Crystal  Case  Theory  Remark  Result
Mn at the CSL interface of Cu(111) with two graphene layers  one solute atom per 0.66 nm², matched at 12:13 surface cells, rotated by 16.1°, graphene strained by -1.5% and -1.5%  r²SCAN+rVV10  not checked against measurements; an idealized interface, with no sites tried inside the graphene  free-surface segregation energy from a substitutional site in bulk Cu (negative if bound) (solute on the Cu fracture surface) -0.14 eV
Si-doped Cu(111)/bcc Ta(110) coincidence interface  Γ = 1/0.78 atoms/nm², 14:10 interface supercell, twisted by 10.2°, Ta lattice strained 3.1% and -2.7%  r²SCAN  not checked against measurements; an idealized interface, with no sites tried inside the Ta; the conductor would break within itself first  free-surface segregation energy from a substitutional site in bulk Cu (negative if bound) (solute on the Ta fracture surface) -0.41 eV
S at the Cu/rock-salt TaN coincidence interface (Cu(111) ∥ TaN(111), Ta-terminated)  interfacial solute density of one atom per 0.72 nm², 13:9 surface cells in coincidence at 13.9°, TaN side strained by -2.3% and -2.3%  r²SCAN  not checked against measurements; an idealized interface, with no sites tried inside the TaN; the partner has distorted; the conductor would break within itself first  free-surface segregation energy from a substitutional site in bulk Cu (negative if bound) (solute on the TaN fracture surface) -4.70 eV
Cl at the coincidence boundary between Cu (111) and hexagonal wurtzite AlN (0001) terminated by Al  interfacial solute density of one atom per 0.72 nm², 13:9 surface cells in coincidence at 13.9°, AlN side strained by -2.2% and -2.2%  r²SCAN  not checked against measurements; an idealized interface, with no sites tried inside the AlN; the conductor would break within itself first  free-surface segregation energy from a substitutional site in bulk Cu (negative if bound) (solute on the Cu fracture surface) -3.80 eV
Zr at the Cu(111)/TiN(111) coincidence interface with N-terminated TiN  interfacial solute density of one atom per 0.66 nm², 4:3 surface cells in coincidence at 30°, TiN side strained by -2.4% and -2.4%  r²SCAN  not checked against measurements; an idealized interface, with no sites tried inside the TiN; the two sides sheared, so it depends on the coverage  free-surface segregation energy from a substitutional site in bulk Cu (negative if bound) (solute on the TiN fracture surface) -4.58 eV
Ru at the Σ13 (431)[1̄11] symmetric tilt grain boundary in fcc Cu  areal solute density 1/0.98 nm⁻²  r²SCAN  not checked against measurements  free-surface segregation energy from a substitutional site in bulk Cu (negative if bound) (solute at its most stable site on either fracture surface) 0.01 eV
In at the coincidence heterointerface of Cu(111) on Si-terminated 3C-SiC(111)  interfacial solute density of one atom per 0.72 nm², 13:9 surface cells in coincidence at 13.9°, SiC side strained by -1.4% and -1.4%  r²SCAN  not checked against measurements; an idealized interface, with no sites tried inside the SiC; the conductor would break within itself first  free-surface segregation energy from a substitutional site in bulk Cu (negative if bound) (solute on the Cu fracture surface) -1.23 eV
Al at the coherent Cu(111)/bilayer h-BN interface  interfacial solute density of one atom per 0.66 nm², 1:1 surface cells in coincidence at 0°, BN side strained by 0.7% and 0.7%  r²SCAN+rVV10  not checked against measurements; an idealized interface, with no sites tried inside the BN; may not be fully relaxed  free-surface segregation energy from a substitutional site in bulk Cu (negative if bound) (solute on the Cu fracture surface) -0.22 eV
Zn at the coincidence interface of Cu(111) with O-terminated α-quartz SiO2(0001)  one solute atom per 0.66 nm², matched at 4:1 surface cells, rotated by 0°, SiO2 strained by 2.8% and 2.8%  r²SCAN  not checked against measurements; an idealized interface, with no sites tried inside the SiO2; the conductor would break within itself first; the bare oxygen-rich face may have a lower form  free-surface segregation energy from a substitutional site in bulk Cu (negative if bound) (solute on the Cu fracture surface) -0.38 eV
Zr at the coincidence interface of Cu(111) with Ru(0001)  one solute atom per 0.72 nm², matched at 13:12 surface cells, rotated by 16.1°, Ru strained by -2.7% and -2.7%  r²SCAN  not checked against measurements; an idealized interface, with no sites tried inside the Ru; the conductor would break within itself first  free-surface segregation energy from a substitutional site in bulk Cu (negative if bound) (solute on the Ru fracture surface) -1.03 eV
Al at the coincidence interface of Cu(111) with Ti(0001)  one solute atom per 0.66 nm², matched at 4:3 surface cells, rotated by 30°, Ti strained by -0.6% and -0.6%  r²SCAN  not checked against measurements; an idealized interface, with no sites tried inside the Ti; the conductor would break within itself first  free-surface segregation energy from a substitutional site in bulk Cu (negative if bound) (solute on the Cu fracture surface) -0.18 eV
Si at the Cu/β-Si₃N₄ coincidence phase boundary, (111) plane of Cu against (0001) plane of β-Si₃N₄  interfacial solute density of one atom per 0.50 nm², 9:1 surface cells in coincidence at 0°, Si₃N₄ side strained by -0.3% and -0.3%  r²SCAN  not checked against measurements; an idealized interface, with no sites tried inside the Si3N4; the conductor would break within itself first; the fracture surfaces are metastable; includes a transfer of charge that parted faces wouldn't have  free-surface segregation energy from a substitutional site in bulk Cu (negative if bound) (solute on the Si3N4 fracture surface) 0.29 eV